First-principles data

A free-standing 2D crystal of NbSnS₄ was studied in DFT-LDA, where its near-Fermi-level density of states (DOS, window half-width ≈ 0.2 eV) equals 0.442 states/eV per atom.

Within DFT (PBE), orthorhombic PdIn₂Zn (No. 25) is found to have a near-Fermi-level density of states (DOS, window half-width ≈ 0.2 eV) of 0.303 states/eV per atom and a mean magnitude of the group velocity on the Fermi surface of 8.734 10⁵ m/s.

Within DFT (PBEsol), hexagonal manganese selenide (MnSe) (No. 194) (remark: not the ground state) is found to have a near-Fermi-level density of states (DOS, window half-width ≈ 0.2 eV) of 0.802 states/eV per atom, a mean magnitude of the group velocity on the Fermi surface of 3.925 10⁵ m/s, a spin polarization around the Fermi energy of -11.80 % and a largest atomic spin magnetic moment of 3.428 Bohr magnetons.

Within DFT (PBEsol), cubic ZnCo₂Ge (No. 225) is found to have a near-Fermi-level density of states (DOS, window half-width ≈ 0.2 eV) of 0.648 states/eV per atom, a mean magnitude of the group velocity on the Fermi surface of 2.663 10⁵ m/s, a spin polarization around the Fermi energy of 21.08 %, a largest atomic spin magnetic moment of 0.099 Bohr magnetons, a ħω_p (directional average) of 4.248 eV and a direction-averaged ρλ of 11.80 10⁻¹⁶ Ω m².

Within optB88-vdW, Ti2SiGe (P-6m2) (remark: doubtful) is found to have a near-Fermi-level density of states (DOS, window half-width ≈ 0.2 eV) of 0.420 states/eV per atom.

cubic niobium nitride (NbN) (No. 225) was studied in DFT (PBEsol), where its near-Fermi-level density of states (DOS, window half-width ≈ 0.2 eV) equals 0.462 states/eV per atom and its mean magnitude of the group velocity on the Fermi surface equals 8.419 10⁵ m/s.

Within DFT (PBEsol), B2 ScAl (Pm-3m) is found to have a near-Fermi-level density of states (DOS, window half-width ≈ 0.2 eV) of 0.399 states/eV per atom, a mean magnitude of the group velocity on the Fermi surface of 4.533 10⁵ m/s, a polycrystalline shear modulus in the Voigt-Reuss-Hill approximation of 44.12 GPa, a Hill-averaged Young's modulus of 112.1 GPa, an elastic modulus C11 of 97.96 GPa and an elastic modulus C12 of 73.00 GPa.

α-zirconium (No. 194) was studied in DFT (r2SCAN), where its near-Fermi-level density of states (DOS, window half-width ≈ 0.2 eV) equals 0.840 states/eV per atom.

orthorhombic tungsten diphosphide (+2.4% shear strain between [010] and [001]) was studied in DFT (PBE), where its near-Fermi-level density of states (DOS, window half-width ≈ 0.2 eV) equals 0.182 states/eV per atom.

monoclinic CoPtPd₂Si₄ (No. 6) was studied in DFT (PBE), where its near-Fermi-level density of states (DOS, window half-width ≈ 0.2 eV) equals 0.242 states/eV per atom.

Within PBE+U, cubic Sc₂MnFeO₆ (No. 225) is found to have a near-Fermi-level density of states (DOS, window half-width ≈ 0.2 eV) of 0.380 states/eV per atom, a spin polarization around the Fermi energy of -39.96 % and a largest atomic spin magnetic moment of 3.945 Bohr magnetons.

Within PBE+D3(BJ), orthorhombic Ga₃PBi₂ (No. 44) is found to have a near-Fermi-level density of states (DOS, window half-width ≈ 0.2 eV) of 0.082 states/eV per atom.

A free-standing 2D crystal of NbWS₂Se₂ (-0.5% uniaxial strain along a shortest lattice vector) was studied in GFN1-xTB (tight binding), where its near-Fermi-level density of states (DOS, window half-width ≈ 0.2 eV) equals 0.737 states/eV per atom, its strain energy equals 0.122 meV/atom and its σ2D (uniaxial, tensile positive) equals -0.367 N/m.

trigonal NbMoN₂ (No. 164) was studied in PW91, where its near-Fermi-level density of states (DOS, window half-width ≈ 0.2 eV) equals 0.400 states/eV per atom.

Ag4PdCuSn2 (Pm) (-1.5% biaxial strain in the (001) plane) was studied in vdW-DF-C09, where its near-Fermi-level density of states (DOS, window half-width ≈ 0.2 eV) equals 0.298 states/eV per atom.

CoSnH3 (Cmcm) (+3% uniaxial strain along [001], other dimensions held) was studied in PBE+D3(BJ), where its near-Fermi-level density of states (DOS, window half-width ≈ 0.2 eV) equals 0.405 states/eV per atom, its strain energy equals 2.476 meV/atom and its uniaxial stress σ (positive in tension) equals 2.843 GPa.